Computed values

Within hybrid DFT (HSE06), a neutral Sc vacancy in CaScCuS2Te (Cmcm) (36-atom cell, from the pure elements) (remark: doubtful: it includes the strain energy of another functional's geometry) is found to have an E_f of 6.2 eV.

Within DFT-LDA, a neutral Ga-on-Ge antisite in YGaGe (P3m1) (24-atom cell, from the pure elements) (remark: doubtful: it includes the strain energy of another functional's geometry) is found to have an E_f of -0.1 eV.

A neutral Ge vacancy (4-fold site) in Ca2AgZn4Ge3 (P-4m2) (30-site supercell, all Δμ = 0 relative to the elemental phases) was studied in DFT (PBEsol) (remark: doubtful: the cell's symmetry or starting geometry may have kept it from a lower structure), where its E_f equals 1.9 eV.

A neutral Co vacancy (next to 1 Al, 2 Co and 9 Cu) in Co4Cu7Al (Cm) (36-site supercell, all Δμ = 0 relative to the elemental phases) was studied in optPBE-vdW (remark: doubtful: it includes the strain energy of another functional's geometry), where its E_f equals 0.5 eV.